First-principles data

According to HSE06 on r2SCAN geometries, an O atom (bonded to 2 In and 1 Ga; 3.74 Å from the defect) at interstitial H (charge -1; as a hydroxyl; nearest metals In at 2.4 Å, In at 2.5 Å, Zn at 2.6 Å, Zn at 2.8 Å and Ga at 3.1 Å) in low-density amorphous InGaZnO4 (5.24 g/cm³) (remark: such values missed their lab check; a learned potential made the glass; metals trap two of the electrons, and in HSE06 such forms are almost never as stable as charge +1; includes a lasting rearrangement of the glass) has a ¹⁷O quadrupolar coupling constant C_Q of 6.16 MHz.